Simulation summary

When a Ca–La defect pair (CaAl–LaAl) in sapphire (aluminium oxide) (charge 0, spin 1/2, about C1 symmetry, nucleus: O with 3 Al at 1.86 to 1.96 Å and 1 Ca at 2.47 Å, with the most spin) is calculated with HSE06, the p contribution to the site's PAW-sphere spin magnetisation is 0.409 electrons.

We ran HSE06 on a Li–Na defect pair (LiMg–NaMg) in rock-salt magnesium monoxide (charge 0, spin 1, about C2v symmetry, nucleus: O with 5 Mg at 2.07 to 2.13 Å and 1 Li at 2.11 Å, 3.02 Å from the atom with the most spin, mean of 2 alike) (remark: HSE06, which gave the structure, may spread the hole too far) and found that its p contribution to the site's PAW-sphere spin magnetisation is 0.073 electrons.

We ran HSE06 on Al on Y's site next to Ge on Y's site in cubic Y2O3 (Ia-3) (charge 0, spin 1/2, on the Y site with 6 O at a mean 2.28 Å and the Y site with 6 O at a mean 2.28 Å, about C1 symmetry, nucleus: O with 3 Y at 2.17 to 2.25 Å, 2.58 Å from the atom with the most spin) (remark: this charge is never the stable one) and found that its p contribution to the site's PAW-sphere spin magnetisation is 0.050 electrons.

We ran HSE06 on Cd on Ga's site next to Ge on Ga's site in wurtzite GaN (P63mc) (charge +1, spin 1/2, about C1 symmetry, nucleus: N with 3 Ga at 1.90 to 1.93 Å and 1 Cd at 2.13 Å, 3.54 Å from the atom with the most spin) and found that its p contribution to the site's PAW-sphere spin magnetisation is 0.051 electrons.

We ran HSE06 on Ga on Hf's site next to a vacancy of O in HfZrO4 (Pc) (polar orthorhombic phase, Hf and Zr in alternate (001) planes, charge -2, spin 1/2, on the O site with 2 Hf and 1 Zr at a mean 2.11 Å, about C1 symmetry, nucleus: O with 2 Hf at 2.11 to 2.25 Å and 2 Zr at 2.16 to 2.20 Å, 2.2 Å from the atom with the most spin) and found that its p contribution to the site's PAW-sphere spin magnetisation is 0.019 electrons.

When B on Si's site next to Ge on Si's site in β-Si3N4 (P63/m) (charge 0, spin 1/2, about Cs symmetry, nucleus: N with 1 B at 1.69 Å, 1 Si at 1.81 Å and 1 Ge at 1.89 Å, with the most spin) is calculated with HSE06, the p contribution to the site's PAW-sphere spin magnetisation is 0.507 electrons.

When an Al–B defect pair (AlSi–BSi) in sinoite (disilicon dinitride oxide) (charge +1, spin 3/2, about C1 symmetry, nucleus: N with 1 B at 1.59 Å, 1 Si at 1.78 Å and 1 Al at 1.89 Å, with the most spin) is calculated with HSE06, the p contribution to the site's PAW-sphere spin magnetisation is 0.535 electrons.

We ran HSE06 on a vacancy–H defect pair (V_B–H_i) in c-boron nitride (charge +1, spin 3/2, about C3v symmetry, nucleus: N with 1 H at 1.03 Å and 3 B at 1.56 Å, 2.78 Å from the atom with the most spin) (remark: a state with opposed spins is lower; not HSE06's ground state) and found that its p contribution to the site's PAW-sphere spin magnetisation is 0.066 electrons.

We ran HSE06 on Co on Ti's site in anatase TiO2 (I41/amd) (charge -2, spin 3/2, about C2 symmetry, nucleus: O with 2 Ti at 1.83 to 1.91 Å and 1 Co at 2.03 Å, 2.03 Å from the atom with the most spin, mean of 2 alike) and found that its p contribution to the site's PAW-sphere spin magnetisation is 0.018 electrons.

We ran HSE06 on an In–Mg defect pair (InGa–MgGa) in beta-gallia (C2/m, monoclinic) (charge 0, spin 1/2, on the Ga site with 6 O at a mean 2.00 Å and the Ga site with 6 O at a mean 2.00 Å, about C1 symmetry, nucleus: O with 3 Ga at 1.85 to 1.93 Å, 2.75 Å from the atom with the most spin) and found that its p contribution to the site's PAW-sphere spin magnetisation is 0.029 electrons.

We ran HSE06 on Re on Ga's site in InGaZnO4 (P2/m) (Ga and Zn ordered in rows, charge +2, spin 1, about Cs symmetry, nucleus: O with 1 Re at 1.86 Å, 1 Ga at 1.99 Å and 1 Zn at 2.11 Å, 1.86 Å from the atom with the most spin, mean of 2 alike) and found that its p contribution to the site's PAW-sphere spin magnetisation is 0.060 electrons.

When Hf on Si's site next to Sn on Si's site in α-quartz SiO2 (P3221) (charge +1, spin 1/2, about C1 symmetry, nucleus: O with 1 Si at 1.61 Å and 1 Hf at 1.89 Å, 2.54 Å from the atom with the most spin) is calculated with HSE06, the p contribution to the site's PAW-sphere spin magnetisation is 0.035 electrons.

When a S–Y defect pair (SO–YHf) in monoclinic hafnium dioxide (charge 0, spin 1/2, on the O site with 3 Hf at a mean 2.08 Å, about C1 symmetry, nucleus: O with 3 Hf at 2.06 to 2.24 Å and 1 S at 2.35 Å, 2.35 Å from the atom with the most spin) is calculated with HSE06 (remark: this charge is never the stable one), the p contribution to the site's PAW-sphere spin magnetisation is 0.242 electrons.

We ran HSE06 on an Ag–vacancy defect pair (AgZn–VZn) in wurtzite zinc monoxide (P63mc, hexagonal) (charge -2, spin 1/2, about Cs symmetry, nucleus: O with 3 Zn at 1.89 Å, 3.33 Å from the atom with the most spin, mean of 2 alike) and found that its p contribution to the site's PAW-sphere spin magnetisation is 0.007 electrons.

When B on Al's site next to Hf on Al's site in wurtzite AlN (P63mc) (charge 0, spin 1/2, about C1 symmetry, nucleus: N with 1 B at 1.58 Å, 2 Al at 1.94 to 1.95 Å and 1 Hf at 2.09 Å, 2.09 Å from the atom with the most spin) is calculated with HSE06, the p contribution to the site's PAW-sphere spin magnetisation is 0.012 electrons.